DFT results

| Crystal | System | Functional | Remark | Bader charge of Hf (ground state) [e] | Bader charge of Hf (with the core hole, counting its charge) [e] |
|---|---|---|---|---|---|
| hydroxylated (-111) face of monoclinic-phase HfO<sub>2</sub> bearing 2.3 terminal and 2.3 bridging OH groups per square nanometer | surface Hf atom (bonded to 6 O, and to C of the adsorbate; 1.5 Å below the adsorbate-free surface's top heavy atom; one of 2 alike) beside intact adsorbed MgCp2, θ = 0.76 nm⁻² | r2SCAN on r2SCAN+rVV10 geometries | partly dissociated, with a bond stretched by over 18% | 2.62 | 2.69 |